Computed values

Q: What does DFT (LDA) give for SnGe2SiTe8 in P-4?
A: The volume is 32.0 Å³ per atom.

Task: estimate the DFT-HSE06 result for BaMgAg2V2O8 in P-3 (+0.8% uniaxial strain along [0001]).
Answer: lattice constant a 5.509 Å, lattice constant c 7.321 Å, density 5.240 g/cm³, mean distance to the nearest neighbour 1.905 Å, shortest distance from Ag to its first shell of neighbours 2.347 Å and longest distance from Ag to its first shell of neighbours 2.453 Å